Computed values

Task: estimate the HSE06 result for a (110) slab of KLiMgO<sub>2</sub> [C2/m, #12] (9.5 Å slab).
Answer: calculated minimum direct energy gap 3.205 eV